Simulation summary

crystal; symmetry; case; theory; remark; result
isolated system of one neutral scandium atom and one neutral bismuth atom; -; head-on impact, CM-frame energies, lowest electronic state obtained; scalar-relativistic Hartree-Fock; "not checked against measurements; lacks spin-orbit coupling, which matters here"; "closest-approach distance at 3 eV 2.187 angstrom; closest-approach distance at 10 eV 1.852 angstrom; closest-approach distance at 30 eV 1.536 angstrom; closest-approach distance at 100 eV 1.197 angstrom"
indium gallium oxide (amorphous, 2 In per 1 Ga); -; "Ga atom (bonded to 4 O; to 5 O without the defect; 2.10 Å from the defect) at an O vacancy holding one H (charge +1; as H on metal; the missing O was bonded to 3 In and 1 Ga; nearest metals In at 2.1 Å, Ga at 2.1 Å, In at 2.4 Å, In at 2.6 Å and In at 3.3 Å)"; r2SCAN; "not checked against measurements; a learned potential made the glass; without the cell's charged background, about 0.2 eV higher per unit of positive charge; with the core hole its sign may differ"; "initial-state gallium 1s core-electron binding energy minus its mean value in the film without defects 0.38 eV; initial-state Ga 1s core-level shift (CLS) from the same atom's binding energy in the pristine structure 0.45 eV"
isolated system of one neutral aluminum atom and one neutral rubidium atom; -; most stable electronic state found within the spin-unrestricted approach; scalar-relativistic Hartree-Fock; unlike r2SCAN's; "twice the total spin projection (2S_z) at 0.4 Å 4; twice the total spin projection (2S_z) at 0.5 Å 4; twice the total spin projection (2S_z) at 0.7 Å 2; twice the total spin projection (2S_z) at 0.8 Å 2"
SiCl₂ transfer from adsorbed cyclo[CH(SiCl₂)CHCHCHCH] to the Si-terminated (011) surface of MnP-type RhSi (indexed with b < a < c) to leave adsorbed Cp; -; -; rev-vdW-DF2; not checked against measurements; reaction energy E_rxn, non-interacting separate adsorbates 0.65 eV
gas-phase reaction CH3CH(CH3)NCHCHNH → CH3CHNCHCHNH + CH3; -; -; rev-vdW-DF2//PBE0-D3(BJ); -; ΔHr(T = 298 K) 280.3 kJ/mol
amorphous Si₃N₄ with 4.3×10¹⁴ cm⁻² NH₂ and 4.3×10¹⁴ cm⁻² NH; -; "bis(ethylcyclopentadienyl)ruthenium adsorbed on a full inhibitor layer of butanal (bound by butanal → C4H8O*; 0.9 per nm²), A = 1.16 nm² per cell"; ωB97M-V//r2SCAN+rVV10; "not checked against measurements; one patch of a glass that a learned potential made; the slab has a lower form"; energy change on adsorption of the intact molecule (negative if bound) -1.20 eV
an O vacancy near the interface of amorphous Al2O3 on bixbyite In2O3(001); -; 0.1 Å into the amorphous Al2O3 from interface 1, at a site bonded to 2 Al + 2 In; r2SCAN; "one site in one model; one charge is only metastable; includes a wider rearrangement of the stack; not converged with the cell's size; the same calculation in HSE06 missed its lab check"; EV-referenced ε(+1/0) of bixbyite In₂O₃ 1.85 eV
β-ZrF4(100); -; reaction Zr* + F* + SiI4(g) → ZrI* + SiFI3(g) at a top Zr atom (originally bonded to 6 F), 1.54 nm² cell; ωB97M-V//r2SCAN+rVV10; not checked against measurements; reaction energy of ligand uptake -0.15 eV
Σ77 (8-23)[11-2] symmetric tilt grain boundary in diamond-cubic Si; -; -; r2SCAN; not checked against measurements; work of separation per unit area 2.30 J m-2
hydrolytic cleavage of the silicon–oxygen bond of the SiO₂ model compound Si(OH)₃-OSi(OH)₃ by H₃O⁺ in aqueous acid; -; 1 further explicit water, etchant at 1 mol/L, associative path; PBE0-D3(BJ)/SMD//B3LYP-D4; "this method missed its lab check; in ωB97M-V/SMD it lies below a neighboring minimum, so is no barrier from that side; with so few waters the separated reactants lie too high, so the etchant seems too reactive"; ΔG at 25 °C from the separated reactants to the first transition state (Si–O bond formation with hydrogen transfer) 74.7 kJ/mol
Si on Ti's site in a stack of monoclinic HfO₂(001) between Ti₃AlC(001) electrodes; -; electrode surface layer at interface 1, site coordination 4 Al + 1 C + 1 O, 7.5×10¹³/cm²; HSE06; "one site in one model; includes another atom's leaving its site; run without spin; a hybrid's energy for a metal is a doubtful reference; not checked against measurements"; formation energy E_f with EF set by the electrode (Si and hcp Ti references) 1.74 eV
rutile magnesium fluoride; P4₂/mnm; Fe_Mg center, μi = μi(pure element) for every species; r2SCAN with HSE06 band edges; not checked against measurements; "defect formation energy at mid-gap 4.45 eV; q minimizing the formation energy E_f(q) at EF = Eg/2 above the VBM 0.00 e"
initially bare bixbyite In2O3(111), after replacing 0.6 O per nm² by S; -; reaction O(surface) + 1/2 S2(g) → S(surface) + 1/2 O2(g), surface area of 1.78 nm² per cell; rev-vdW-DF2//r2SCAN+rVV10; not checked against measurements; mean ΔE_rxn from zero up to this coverage 0.41 eV
ClF₃/a-SiO₂ (dried surface, strained exposed Si, 1.4 free OH nm⁻²); -; molecular adsorbate, areal density 0.69 nm⁻²; ωB97M-V//r2SCAN+rVV10; "the same calculation in r2SCAN+rVV10 missed its lab check; one small patch, and a learned potential made the glass; the surface is metastable, as it has a lower form; at best metastable, as a reacted form is lower in r2SCAN+rVV10"; adsorption energy E_ads (negative = exothermic) -0.60 eV
La-doped polar orthorhombic Hf₀.₅Zr₀.₅O₂ (Pca2₁) with La on 12.5% of cation sites and charge-compensating vacancies on 3.12% of O sites; -; Hf₁₄Zr₁₄La₄O₆₂ SQS (one configuration), (001) film, in-plane strain 0% biaxial, single domain, long axis labelled 1, polarization axis labelled 3 with its sense taken from the fluorite parent; PBEsol; not checked against measurements; "elastic stiffness constant C44 68 GPa; elastic stiffness constant C55 58 GPa; elastic stiffness constant C66 74 GPa"
amorphous InGaZnO4 (cooled at 270 K/ps); -; O atom (bonded to 1 In and 2 Ga at 1.85 to 2.15 Å), defect-free, quenched sample 1; HSE06 on r2SCAN geometries; "such values missed their lab check; a learned potential made the glass"; ¹⁷O quadrupolar coupling constant C_Q 6.64 MHz
clean NiAl(110); -; "F atom (bonded to C; one of 3 alike) of intact adsorbed CF3COOH, surface concentration Γ = 1.08 nm⁻²"; r2SCAN ΔSCF on r2SCAN+rVV10 geometries; not checked against measurements; "F 1s XPS chemical shift referenced to F bonded to C in the free CF₃COOH molecule after addition of the adsorbate-free surface's work function -2.26 eV; initial-state part of BE(F 1s) + Φ(adsorbate-free surface) − BE(1s of C-bonded F in CF₃COOH gas) -0.19 eV; final-state contribution to the F 1s core-level shift relative to F bonded to C in gas-phase CF₃COOH, with the work function of the adsorbate-free surface added -2.07 eV"
gas-phase dissociation Al(MeCp)Me2 → AlMe2 + MeCp; -; -; PBE0-D3(BJ)//ωB97X-D3(BJ); not checked against measurements; D_0 3.25 eV
HfSiO4; I41/amd; N on O's site next to a vacancy of O, charge +2, spin 1/2, about Cs symmetry, nucleus: Hf with 6 O at 2.04 to 2.32 Å and 1 N at 2.20 Å, 2.2 Å from the atom with the most spin; HSE06; the isotropic part lacks core polarization; "hafnium-177 hyperfine interaction tensor eigenvalue closest to zero -22.7 MHz; ¹⁷⁷Hf A-tensor eigenvalue of intermediate magnitude -23.5 MHz; ¹⁷⁷Hf HFC principal value Aii (greatest in magnitude) -27.1 MHz"
a-Ga₂O₃; -; Ga atom (bonded to 5 O at 1.83 to 2.11 Å), pristine, quenched model 2; r2SCAN with semicore states; "such values missed their lab check; a learned potential made the glass"; ⁷¹Ga QCC (C_Q) 14.0 MHz
thermal atomic layer deposition of Ir on Ir(111) from IrCl(CO)₃ and H₂O₂, with IrCl(CO)₃ dosed first; -; doses: 10 Pa for 2 s then 100 Pa for 10 s, with 5 s purges; a mean-field microkinetic model on optB88-vdW//rev-vdW-DF2 (worse than guessing on published processes); "this model missed its lab check; the model has no sink for the precursor's carbon, so any that stays limits growth; unlimited, CVD-like growth from an endless supply of gas"; net growth per cycle (GPC) of Ir at 300 °C 41 atoms/nm²
HCHO adsorbed on Al-terminated θ-CuAl2(001); -; -; rev-vdW-DF2; this method missed its lab check on binding energies; "harmonic Gibbs free energy of adsorption at 10 Pa and 200 °C -1.20 eV; harmonic Gibbs free energy of adsorption at 10 Pa and 300 °C -0.93 eV; harmonic Gibbs free energy of adsorption at 10 Pa and 400 °C -0.67 eV"
ZnO (P63mc) with Nb on 2.08% of the Zn sites (8.8×10²⁰ cm⁻³); -; periodic array of neutral dopants, at the undoped r2SCAN lattice, site symmetry m, no spin-orbit coupling; TASK on r2SCAN geometries; "the same calculation in HSE06 missed its lab check; another form is close in energy, and other methods may prefer it; dopant states pin the Fermi level, so the carrier count is an estimate"; "cc component of the optical mass tensor for undoped host bands rigidly filled to the same electron density 0.468 m0; optical effective mass perpendicular to the c axis (undoped host, rigid bands, same electron concentration) 0.490 m0"
clean TiN(100); -; reaction TiCl4 → TiCl3* + Cl*, A = 1.16 nm² per cell; RPBE//r2SCAN+rVV10; "r2SCAN+rVV10 missed its lab check on barriers; a structure isn't fully relaxed; the path was followed in a higher electronic state"; "activation energy Ea referenced to the adsorbed state 1.13 eV; ETS − E(separated reactants) -0.95 eV"